Si_Al in niobium trialuminide (Al₃Nb) in I4/mmm (the 2b Al site, D022 structure) was studied in RPBE (remark: not checked against measurements), where its formation energy relative to that of Si's most stable site (extreme Al-rich limit, where a native defect costs no energy) equals 0.03 eV, its formation energy relative to that of Si's most stable site (extreme Nb-rich limit, where a native defect costs no energy) equals 0.03 eV and its formation energy relative to that of Si's most stable site (chemical potentials midway between their two extremes) equals 0.03 eV.
Within r2SCAN+rVV10, a slab model of the orthorhombic Pca21 HfO₂ (111) surface (free-standing, 3 cation layers) (polar axis c, with 4 H2O taken up on each face and 1 × (H⁺ taken off on the positive face and H⁺ added on the negative face) per 45 Å² cell) (remark: not checked against measurements) is found to have a mean cation Bader charge in cation layer 1 (counted from the polarization's positive face) of 2.66 e, a mean cation Bader charge in cation layer 2 (counted from the polarization's positive face) of 2.66 e and a mean cation Bader charge in cation layer 3 (counted from the polarization's positive face) of 2.66 e.
Within r2SCAN with semicore states, a Zn atom (bonded to 5 O at 1.99 to 2.21 Å) in In-Zn-O in the amorphous phase (In:Zn at. ratio 1:5) (defect-free, quenched sample 1) (remark: such values missed their lab check; a learned potential made the glass; the sign means little, as η is near 1) is found to have a quadrupole coupling C_Q of ⁶⁷Zn of 12.4 MHz.
AlN (wurtzite), Zn content 4.17% and V content 2.08% of cation sites (stress-free, one quasi-random Al45Zn2VN48 cell) was studied in r2SCAN (remark: the same calculation in r2SCAN+rVV10 missed its lab check), where its optical permittivity perpendicular to c equals 4.43 and its optical permittivity along c equals 4.69.
Within r2SCAN, H diffusion along the symmetrical [11̄0] tilt boundary (Σ = 3, (111) boundary plane) in body-centred cubic Mo (remark: this method missed its lab check) is found to have a segregation energy from its most stable site in bulk Mo (negative if bound) of -0.93 eV.
The reaction Si-C + NH3 → Si-NH2 + H-C of one molecule with one Si-C bond in hydrogenated amorphous silicon carbonitride (SiCN:H) with 21% H (modelled as Si46N32C26H28) (at one 1.91 Å bond picked as typical, with the attacked Si bonded to 2 N and 2 C, and the leaving C to 4 Si at angles of 98°, 118° and 137° to the bond) was studied in r2SCAN+rVV10 (remark: the glass is a bond-switching model; other bonds change too; this glass's gap and easiest reactions may be those of defects), where its zero-point correction to the reaction energy (from the free gas and the empty glass) equals 0.17 eV.
Within PBE0-D3(BJ)//ωB97X-D3(BJ), the dipolar dissociation (DD) of an isolated TaCl₄(NSi₂H₆) molecule by electron impact to give TaCl₄⁻ and isomerized NSi₂H₆⁺ (remark: not checked against measurements; a ground state's spin is unsure) is found to have a thermochemical threshold energy at 0 K of 7.91 eV.
Within ωB97M-V/C-PCM//B3LYP-D4, the aqueous cleavage of the Si-H bond of SiH(SiH3)2-H (a cluster model of silicon) by F⁻ with NH4⁺ (3 further explicit waters, etchant at 1 mol/L, its parts already together, associative path) (remark: this method missed its lab check; the change with temperature is unreliable) is found to have a log10 of the Eyring rate per bond in s⁻¹ (80 °C, 1 mol/L of preassociated etchant) of -3.7.
Within transition-state theory on HSE06-D3(BJ)//r2SCAN+rVV10, tricarbonyl(trimethylenemethane)ruthenium adsorbed on a full inhibitor layer of 2,2,6,6-tetramethyl-3,5-heptanedione (enol) (bound by Hthd + NH2* → C11H19O2* + NH3; 1.7 per nm²), less one molecule per cell, on amorphous Si₃N₄ film surface with NH₂ and NH site densities of 4.3 and 4.3 nm⁻², respectively (1.16 nm² cell) (remark: not checked against measurements; one patch of a glass that a learned potential made; the reference layer relaxed to a lower form; the slab has a lower form; with estimated vibrations) is found to have a Arrhenius activation energy of molecular desorption (250 °C) of 0.68 eV, a log10 of the rate constant of molecular desorption in s⁻¹ (150 °C) of 9.5, a log10 of the rate constant of molecular desorption in s⁻¹ (250 °C) of 11.0 and a log10 of the rate constant of molecular desorption in s⁻¹ (350 °C) of 12.1.
Within HSE06 on r2SCAN geometries, an O atom (bonded to 3 In and 1 Zn; 2.72 Å from the defect) at an O vacancy holding one H (charge +1; as H on metal; the missing O was bonded to 3 In and 1 Ga; nearest metals Ga at 1.7 Å, In at 2.3 Å, In at 2.6 Å, In at 2.7 Å and In at 3.3 Å) in amorphous In-Ga-Zn oxide (In:Ga:Zn = 3:1:1) (remark: such values missed their lab check; a learned potential made the glass) is found to have a quadrupole coupling C_Q of ¹⁷O of -3.80 MHz.
Within HSE06, Si-substituted Pca2₁ ZrO₂, 6.25% of cation sites (stress-free, one quasi-random Zr30Si2O64 cell, single domain, axis 1 the long one and 3 along the polarization as counted from fluorite) (remark: not checked against measurements; the polar phase is strongly distorted) is found to have an elastic constant C11 of 251 GPa, an elastic constant C22 of 361 GPa, an elastic constant C33 of 367 GPa, an elastic constant C23 of 119 GPa, an elastic constant C13 of 64 GPa and an elastic constant C12 of 94 GPa.
Within r2SCAN + T-matrix and Boltzmann transport, W on B's site in cubic BAs in F-43m (charge -1, W relaxed off the site, like an interstitial beside a vacancy, no free-carrier scattering, 1e20 defects/cm³, 300 K, relaxation-time approximation) (remark: this method missed its lab check on dopants that give free carriers; rough, as its electronic state depends on the k-points) is found to have a phonon frequency (below which 50% of the heat is carried) of 1.0 THz and a phonon mean free path (below which 50% of the heat is carried) of 1900 nm.
gaseous ScFCl2 (name: dichlorofluoroscandium) was studied in CCSD(T)//ωB97X-D3(BJ) (remark: not checked against measurements), where its vertical ionization energy equals 11.92 eV, its adiabatic ionization energy equals 11.05 eV, its vertical electron affinity equals 1.28 eV, its adiabatic electron affinity equals 1.46 eV and its anion vertical detachment energy equals 1.75 eV.
Within r2SCAN-D4//ωB97X-D3(BJ), I⁻ production by DEA to gas-phase GeClI₂ with GeClI as the neutral fragment (remark: not checked against measurements) is found to have a thermochemical threshold energy at 0 K of -1.87 eV.
Within PBEsol ΔSCF on r2SCAN+rVV10 geometries, a C atom (in C2H6N; bonded to 3 H and N; 1.7 Å above the adsorbate-free surface's top heavy atom) of reacted Sn(NMe2)4 (split into C6H18N3Sn (on Si) and C2H6N (on Si)) on clean Si(100)-p(2×2) with buckled dimers (coverage 0.85 per nm²) (remark: not checked against measurements; other products may be lower) is found to have a core-level C 1s binding-energy shift (relative to C bonded to 3 H and N in gaseous Sn(NMe2)4) of -0.48 eV.
the gas-phase reaction InMe2(OiPr) → InHMe2 + Me2CO was studied in PBE0-D3(BJ) (remark: not checked against measurements), where its reaction enthalpy at 298 K equals 93.9 kJ/mol and its reaction entropy at 298 K and 1 bar equals 170 J/(mol K).
A surface O atom (bonded to H and 2 Zr; 0.1 Å above the adsorbate-free surface's top heavy atom) beside reacted HF (split into F (on Zr) and H (on O)) on bare monoclinic ZrO2(-111) (coverage 0.75 per nm²) was studied in r2SCAN on r2SCAN+rVV10 geometries (remark: other products may be lower), where its Bader charge of O (ground state) equals -1.32 e and its Bader charge of O (with the core hole, counting its charge) equals -0.80 e.
Within rev-vdW-DF2, the reaction Ru(s) + O2(g) → RuO2(s) (remark: not checked against measurements) is found to have an electronic reaction energy of -3.52 eV, a reaction free energy with each gas at 1 bar (200 °C) of -2.56 eV, a reaction free energy with each gas at 1 bar (300 °C) of -2.37 eV and a reaction free energy with each gas at 1 bar (400 °C) of -2.18 eV.
gaseous HfCl4(NMe3) (name: tetrachloro(trimethylamine)hafnium) was studied in binary-encounter-Bethe (BEB) theory on Hartree-Fock orbitals with an ωB97M-V threshold (remark: not checked against measurements; Hartree-Fock's electronic state may differ from DFT's), where its total electron-impact ionization cross section at 12 eV equals 0.332 Å², its total electron-impact ionization cross section at 15 eV equals 2.53 Å², its total electron-impact ionization cross section at 20 eV equals 8.48 Å², its total electron-impact ionization cross section at 30 eV equals 16.9 Å², its total electron-impact ionization cross section at 50 eV equals 23.9 Å² and its total electron-impact ionization cross section at 70 eV equals 25.4 Å².
Within rev-vdW-DF2//r2SCAN+rVV10, the reaction Ga(C2H5)* + F* + C2H6(g) → Ga(C2H5)2* + HF(g) at a top Ga atom (originally bonded to 3 F and 2 O) on (010) surface of fluorinated β-Ga₂O₃, 11.6 F atoms/nm² (1.37 nm² cell) (remark: not checked against measurements; a state may be metastable; the surface is metastable, as it has a lower form) is found to have a reaction energy of the ligand's uptake of 1.87 eV.
Within ωB97M-V//r2SCAN+rVV10, the ligand transfer F* + BCl3 → Cl* + BFCl2, which hands Cl to a top Mg atom (originally bonded to 5 F) on MgF2(110) (1.58 nm² cell) (remark: not checked against measurements) is found to have an adsorption energy before reaction (negative if bound) of -0.85 eV.
the reaction Al(CH3CH(CH2)CH3)2(N(CH3)2)* → Al(CH3CH(CH2)CH3)(N(CH3)2)* + CH3CH(CH2)CH3* on Al/Sc-terminated Al3Sc(111) was studied in rev-vdW-DF2 (remark: this method puts whole depositions too far uphill), where its reaction energy (each species adsorbed separately) equals -0.14 eV.
Mo(C6H6)2 adsorbed on Ru(0001), with a quarter layer of O in hcp hollows (2×2) (coverage 0.99 per nm², intact) was studied in rev-vdW-DF2 (remark: not checked against measurements; at best metastable, as a reacted form is lower in r2SCAN+rVV10), where its adsorption energy (negative if bound) equals -1.24 eV.
Within r2SCAN+rVV10, tetragonal (P42/nmc) HfO₂ co-doped with La on 6.25% and Sc on 6.25% of the cation sites, with compensating vacancies on 3.12% of the O sites (stress-free, one quasi-random Hf28La2Sc2O62 cell) (remark: the tetragonal cell is distorted, and is tetragonal only on average) is found to have a mean Born effective charge of La of 4.25 e, a mean Born effective charge of Hf of 5.20 e, a mean Born effective charge of Sc of 3.89 e and a mean Born effective charge of O of -2.61 e.
Within r2SCAN, β-zirconium monosilicide (remark: not checked against measurements) is found to have a share of the projected density of states at the Fermi level (Zr s orbitals) of 1 %, a share of the projected density of states at the Fermi level (Zr p orbitals) of 2 %, a share of the projected density of states at the Fermi level (Zr d orbitals) of 81 %, a share of the projected density of states at the Fermi level (Si s orbitals) of 1 %, a share of the projected density of states at the Fermi level (Si p orbitals) of 12 % and a share of the projected density of states at the Fermi level (Si d orbitals) of 3 %.
Within ωB97M-V//ωB97X-D3(BJ), the gas-phase unimolecular decomposition of the ReO₂(OH) cation to ReO(OH) + O⁺ (remark: not checked against measurements) is found to have a dissociation energy at 0 K of 10.95 eV.
Within r2SCAN-D4/SMD//B3LYP-D4 with 12 explicit outer waters, the reaction of [AsO₂(OH)₂]⁻ with H₄SiO₄ in water to give [AsO₂(H₃SiO₄)(OH)]⁻ and H₂O (ligand, in any protonation state: silicate) (remark: not checked against measurements, and ωB97M-V/SMD's mean absolute error on binding constants is 1.8 log units) is found to have a log10 of the equilibrium constant at 25 °C of -2.9.
a single Mo adatom on a 1-ML pseudomorphic Pd overlayer on W(110) was studied in RPBE (remark: not checked against measurements; functionals disagree on its spin; the added element's arrangement is assumed), where its hopping diffusion barrier in the easiest direction equals 0.247 eV.
H interstitial (H_i) near the interface, m-HfO₂(001) on a-SiO₂ (4.7 Å into the monoclinic HfO2 from interface 1, bonded to 1 O at charge +1, bonded to 3 Hf at charge -1, Fermi level at the VBM of monoclinic HfO2, against H2 molecules) was studied in HISS (remark: one site in one model; the H stays a proton, with its electrons on the stack's own atoms; not checked against measurements), where its formation energy (charge 0) equals 2.82 eV.
Within optB88-vdW//rev-vdW-DF2, cleavage of hydrogen from surface-bound CHC, with C2 and H both staying adsorbed, on Mo₅Si₃(110) terminated by silicon (remark: the same calculation in rev-vdW-DF2 missed its lab check; the barrier may be far too high, as the path may not begin at the reactant's lowest pose) is found to have an activation barrier from the adsorbed reactant of 1.69 eV.
F_N in c-boron nitride (neutral, 1e20 defects/cm³, 300 K, relaxation-time approximation) was studied in HSE06 (partly with r2SCAN force constants) + T-matrix and Boltzmann transport (remark: the same calculation in r2SCAN missed its lab check; from a small supercell, whose images affect the defect strongly; rough, as a distortion around the defect is nearly unstable), where its phonon frequency (below which 50% of the heat is carried) equals 10 THz and its phonon mean free path (below which 50% of the heat is carried) equals 110 nm.
BuNH2 adsorbed on hydroxylated anatase TiO2(001), with 4.7 terminal OH per nm² (coverage 0.78 per nm², reacted: C4H12N (with H from the surface, unbound)) was studied in r2SCAN+rVV10 (remark: not checked against measurements; the real surface's reconstruction is left out; other products may be lower), where its reactive adsorption energy from the gas (negative if exothermic) equals -1.42 eV.